Simulation summary

compound	space group	functional	K0 [GPa]	measured
KLuCu3Ni3P8O28	P2	r2SCAN+U	113	-
RhNiTa	I4mm	r2SCAN meta-GGA	243	-
zirconium diarsenide	P4/nmm	r2SCAN meta-GGA	117	-
W2CrN3	Cmcm	r2SCAN meta-GGA	301	-
Hf5Ti4N10	P2/m	r2SCAN meta-GGA	259	-
ZnAl2GeN4	I-4	r2SCAN meta-GGA	201	-
Nb15MnLaBa7O48	P1	r2SCAN meta-GGA	101	-
TaScPbBaO6	R3m	r2SCAN meta-GGA	141	-
Ca14Ti13H2O39	Pm	r2SCAN meta-GGA	141	-
Ru2O5	P42/mnm	r2SCAN meta-GGA	48	-
TcMo3V4	R-3m	r2SCAN meta-GGA	246	-
NaGeNbO5	P21/c	r2SCAN meta-GGA	81	-
Al2ZrTe4	P-3m1	r2SCAN+D4	29	-
ZrHf2C2N	P4/nmm	r2SCAN meta-GGA	251	-
NaBa8Sr6GdO32	P1	r2SCAN meta-GGA	72	-
potassium fluoride	P63/mmc	r2SCAN+rVV10	37	KF (Fm-3m): bulk modulus 31.8 GPa (adiabatic)